Calculated properties

- one Sc atom on free-standing monolayer 1H-WSe2 with one W vacancy: r²SCAN+rVV10 (remark: this method missed its lab check) E_sheet + E_free atom − E_sheet+atom at the most stable site 10.37 eV, E_TS − E_free atom for penetration through the sheet -5.71 eV, E_f at the lowest-energy site (μ_Sc = bulk Sc) -6.17 eV, relative energy of the pass-through transition state (zero: Sc atom in its bulk) -1.51 eV, energy at the most stable site relative to an adatom on the pristine sheet -8.79 eV, saddle-point energy for permeation through the sheet, relative to an adatom on the pristine sheet -4.13 eV
- Cu in Fm-3m, Ti-N pair (Ti on Cu's site and interstitial N), 108-site supercell, 4.09 Å apart, sharing 1 host neighbour, N beside 6 Cu: PBEsol on rescaled r²SCAN geometries (remark: not checked against measurements; may not be converged with the k-mesh) pair binding energy (positive when binding is favorable) 0.009 eV
- Na adatom on a free-standing h-BN monolayer with a 21.8° 5-7 grain boundary with B-B bonds: r²SCAN+rVV10 (remark: this method missed its lab check) E_sheet + E_free atom − E_sheet+atom at the most stable site 0.37 eV, E_TS − E_free atom for penetration through the sheet 5.51 eV, E_f at the lowest-energy site (μ_Na = bulk Na) 0.76 eV, relative energy of the pass-through transition state (zero: Na atom in its bulk) 6.64 eV, energy at the most stable site relative to an adatom on the pristine sheet -0.23 eV, saddle-point energy for permeation through the sheet, relative to an adatom on the pristine sheet 5.65 eV
- Sn single atom + V_Se(top) in free-standing 1T-PtSe₂ monolayer: RPBE on r²SCAN+rVV10 geometries (remark: the same calculation in r2SCAN+rVV10 missed its lab check; may not be converged) E_sheet + E_free atom − E_sheet+atom at the most stable site 2.94 eV, E_TS − E_free atom for penetration through the sheet -1.15 eV, energy at the most stable site relative to an adatom on the pristine sheet -1.87 eV, saddle-point energy for permeation through the sheet, relative to an adatom on the pristine sheet -0.08 eV
- Al in Fm-3m, defect pair of copper and off-center sulfur, each replacing one aluminum atom,, supercell of 108 sites, pair distance 3.86 Å, ideal sites 3.99 Å apart, 2 shared host neighbours, S with 3 neighbouring Al: PBEsol on rescaled r²SCAN geometries (remark: the same calculation in r2SCAN missed its lab check on indium's pairs in Cu and Ag; takes r2SCAN's k-mesh correction, which is too large for this functional; may include binding to the vacancy beside S; may not be converged with the k-mesh) pair binding energy (positive when binding is favorable) 0.034 eV
- Ag in Fm-3m, Ga_Ag–In_Ag defect pair, cell with 108 lattice sites, actual separation 4.14 Å, nominal site separation 4.11 Å, 4 mutual host neighbours: r²SCAN (remark: this method missed its lab check on indium's pairs in Cu and Ag; may not be converged with the k-mesh) pair binding energy (positive when binding is favorable) -0.022 eV
- one W atom on defective free-standing monolayer 1H-MoS₂ (a single V_S in the upper face) under 6% biaxial tension: HSE06+rVV10 on r²SCAN+rVV10 geometries (remark: the same calculation in r2SCAN+rVV10 missed its lab check) E_sheet + E_free atom − E_sheet+atom at the most stable site 6.21 eV, E_TS − E_free atom for penetration through the sheet -5.20 eV, energy at the most stable site relative to an adatom on the pristine sheet -0.23 eV, saddle-point energy for permeation through the sheet, relative to an adatom on the pristine sheet 0.78 eV
- single Rh atom on S-deficient freestanding monolayer 1T-SnS₂, with a closest pair of S atoms removed from the top and bottom surfaces: rev-vdW-DF2 on r²SCAN+rVV10 geometries (remark: the same calculation in r2SCAN+rVV10 missed its lab check) E_sheet + E_free atom − E_sheet+atom at the most stable site 6.12 eV, E_TS − E_free atom for penetration through the sheet -4.11 eV, energy at the most stable site relative to an adatom on the pristine sheet -0.99 eV, saddle-point energy for permeation through the sheet, relative to an adatom on the pristine sheet 1.02 eV